First-principles data

At the r2SCAN level, Ti2Bi (I4/mmm) shows a V/N of 20.5 Å³ per atom.
At the PBEsol level, the (10-10) surface of ZrTiGe (P-62m) (18.3 Å film) shows a specific surface energy of 2.39 J m⁻².
According to r2SCAN+D3(BJ), Hf2Te3SCl4 (Cm) has a reflectance at 589 nm of 26.62 %, a refractive index n (λ = 589 nm) of 3.031, an Im(ñ) at 589 nm of 0.522, a refractive index n (λ = 193 nm) of 1.893 and an Im(ñ) at 193 nm of 1.112.
According to LDA, VPd5Au2 (I4/mmm) has a density of states within about 0.4 eV of the Fermi energy of 0.899 states/eV per atom.
According to r2SCAN+rVV10, RhNiP (P4/nmm) has a density of states within about 0.2 eV of the Fermi energy of 0.121 states/eV per atom.
According to r2SCAN, the (11-20) facet of Ga4BP4Sb (R3m) (3.8 Å thick film) has an E_vac − E_VBM of 5.52 eV.
At the HSE06 level, neutral Al on the Pt site in BaPtAl6 (P4/mmm) (simulation box of 32 atoms) shows a density of states within about 0.4 eV of the Fermi energy of 0.211 states/eV per atom.
According to HSE06, Ba5Ga2Bi5 (C2/m) has a calculated E_g of 0.00 eV.
According to HSEsol, neutral Te on the Mn site in a sheet of TaMnTe2 (simulation box of 32 atoms) (remark: doubtful: the k-mesh, or the interpolation on it, may be too coarse) has a net spin magnetic moment per cell of 15.12 Bohr magnetons.
At the r2SCAN level, Ga2Al2PAs3 (Pmm2) shows a Hill-averaged shear modulus G_H of 48.21 GPa, an E_Hill of 120.0 GPa, a Poisson's ratio (Voigt–Reuss–Hill average) of 0.244, a theoretical Vickers hardness (H_v, empirical model) of 7.280 GPa, a v_L (polycrystal) of 5.821 km/s and a transverse acoustic velocity v_T in polycrystalline form of 3.386 km/s.
According to PBEsol, the neutral Se vacancy (site 1 of 3) in La6CuSe5 (C2/m) (simulation box of 36 atoms) has a density of states within about 0.4 eV of the Fermi energy of 0.703 states/eV per atom.
According to GW (G0W0@r2SCAN), an As dopant on an O site (site 2 of 3) in α-zinc sulfate (doped with 6.25% arsenic) (remark: doubtful) has a calculated widest DOS gap near the Fermi level E_F of 3.006 eV.
According to HSE06, the (10-10) surface of Au5Al (P-62m) (8.6 Å film) has a density of states within about 0.2 eV of the Fermi energy of 0.269 states/eV per atom.
At the r2SCAN level, a Zr dopant on a Ti site (next to 9 Pd and 5 Ti) in Ti3Pd5 (P4/mmm) (1 out of 12) shows an a-axis length of 3.293 Å, a cell parameter along the c axis of 11.47 Å, a mean dopant-site bond length (CN = 14) of 2.969 Å and a volumetric strain based on volume per atom of 1.231 %.
According to HLE17, an In dopant on a Si site in A15 trichromium silicide (1 out of 8) has a density of states within about 0.4 eV of the Fermi energy of 0.808 states/eV per atom.
According to HSE06, a Ge dopant on a Fe site in L12-ordered Fe3Pt (1 out of 24) (remark: doubtful: the cells may differ in a second way, such as a distortion that only some of them made, so their differences needn't come from the stated change) has a density of states within about 0.4 eV of the Fermi energy of 0.363 states/eV per atom, a spin polarisation near the Fermi level of -37.26 %, a net spin magnetic moment per cell of 75.35 Bohr magnetons and a largest atomic spin magnetic moment of 3.463 Bohr magnetons.